DFT results

Ag3TeSe2 [Imm2, No. 44] | DFT (PBEsol) | average volume per atom 24.4 A^3/atom